pyrite-type GeN2, +1.5% biaxial strain in the (001) plane, other dimensions held; SevenNet-l3i5+D3(BJ) (machine-learned potential); E_strained − E_unstrained 6.736 meV/atom; average in-plane stress (tensile positive) 7.738 GPa
trigonal Ba3OS2 (P-3m1, No. 164), +1.6% uniaxial strain along [1-100]; PBEsol; E_strained − E_unstrained 0.969 meV/atom; uniaxial stress σ (positive in tension) 0.693 GPa
monoclinic NiCuBa2O4 (C2/m, No. 12), -2% biaxial strain in the (001) plane; SevenNet-l3i5+D3(BJ) (machine-learned potential); E_strained − E_unstrained 7.161 meV/atom; average in-plane stress (tensile positive) -3.706 GPa
B1 MgSe, -2% uniaxial strain along [111]; LDA; E_strained − E_unstrained 2.731 meV/atom; uniaxial stress σ (positive in tension) -2.167 GPa
tetragonal Pd4PtNiMg6 (I4/mmm, No. 139), +1.6% uniaxial strain along [001]; MACE-MPA-0 (machine-learned potential) (remark: doubtful: it relaxed to a cell whose proportions differ from the given one's by over 8%); E_strained − E_unstrained 0.399 meV/atom; uniaxial stress σ (positive in tension) 0.480 GPa
orthorhombic Mo6Ta2TiZr (Amm2, No. 38), -0.5% biaxial strain in the (001) plane; EAM (force field); E_strained − E_unstrained 0.984 meV/atom; average in-plane stress (tensile positive) -1.904 GPa
rhombohedral GaScN2 (R-3m, No. 166), +1.6% uniaxial strain along [11-20]; MACE-MPA-0 (machine-learned potential); E_strained − E_unstrained 1.962 meV/atom; uniaxial stress σ (positive in tension) 3.633 GPa
tetragonal B2AsN (P-4m2, No. 115), +1% biaxial strain in the (001) plane; SG4; E_strained − E_unstrained 2.509 meV/atom; average in-plane stress (tensile positive) 4.326 GPa
monoclinic PbSnIn8 (C2/m, No. 12), -0.8% biaxial strain in the (010) plane; PBEsol (remark: doubtful: the k-mesh, or the interpolation on it, may be too coarse); E_strained − E_unstrained 0.560 meV/atom
InAl3Ga2N6 (Cm), -3% biaxial strain in the (001) plane; r2SCAN; E_strained − E_unstrained 29.51 meV/atom; average in-plane stress (tensile positive) -14.39 GPa
cubic AlLu (Pm-3m, No. 221), +0.8% uniaxial strain along [001]; SevenNet-l3i5 (machine-learned potential); E_strained − E_unstrained 0.034 meV/atom; uniaxial stress σ (positive in tension) 0.049 GPa
tetragonal Hg4SSeTe2 (I-42m, No. 121), +2.4% uniaxial strain along [110], other dimensions held; BEEF-vdW; E_strained − E_unstrained 3.075 meV/atom; uniaxial stress σ (positive in tension) 1.210 GPa
M'-TaLuO4 (P2/c, No. 13), +1.2% biaxial strain in the (100) plane; PET-OMat-S (machine-learned potential); E_strained − E_unstrained 2.017 meV/atom; average in-plane stress (tensile positive) 2.101 GPa
trigonal Cd3MgS3Se (P3m1, No. 156), -1.2% biaxial strain in the (0001) plane; r2SCAN; E_strained − E_unstrained 2.107 meV/atom; average in-plane stress (tensile positive) -1.112 GPa
tetragonal TaLaO4 (I41/a, No. 88), +3.6% biaxial strain in the (001) plane; PET-OMat-S (machine-learned potential); E_strained − E_unstrained 24.07 meV/atom; average in-plane stress (tensile positive) 6.814 GPa
monoclinic HfSe3 (P21/m, No. 11), -0.5% biaxial strain in the (001) plane; r²SCAN+D3(BJ); E_strained − E_unstrained 0.506 meV/atom; average in-plane stress (tensile positive) -0.690 GPa
MgHgS2 (R-3m), +1% biaxial strain in the (0001) plane; SCAN+rVV10; E_strained − E_unstrained 0.944 meV/atom; average in-plane stress (tensile positive) 0.759 GPa
Zn2SSe (I-42d), +1% biaxial strain in the (110) plane; r²SCAN-L; E_strained − E_unstrained 1.814 meV/atom; average in-plane stress (tensile positive) 1.375 GPa
trigonal GeBi4Te7 (P-3m1, No. 164), +1.5% shear strain between [1-100] and [0001]; r²SCAN+rVV10; E_strained − E_unstrained 0.558 meV/atom; shear stress 0.362 GPa
trigonal Ta2SrBa3O9 (P-3m1, No. 164), +2% biaxial strain in the (0001) plane, other dimensions held; PET-OMat-S (machine-learned potential); E_strained − E_unstrained 9.799 meV/atom; average in-plane stress (tensile positive) 4.657 GPa
orthorhombic GaVTa (Imma, No. 74), -1% biaxial strain in the (100) plane; MACE-MPA-0 (machine-learned potential); E_strained − E_unstrained 3.190 meV/atom; average in-plane stress (tensile positive) -3.420 GPa
YScIn2N4 (C2/m), -1.2% biaxial strain in the (001) plane; PBEsol; E_strained − E_unstrained 3.873 meV/atom; average in-plane stress (tensile positive) -4.205 GPa
cubic TaAlPb2O6 (Fm-3m, No. 225), -2% biaxial strain in the (001) plane; OFR2; E_strained − E_unstrained 10.42 meV/atom; average in-plane stress (tensile positive) -6.960 GPa
monoclinic Ga2MgSe2Te2 (C2, No. 5), -1% biaxial strain in the (100) plane; r2SCAN; E_strained − E_unstrained 0.986 meV/atom; average in-plane stress (tensile positive) -0.552 GPa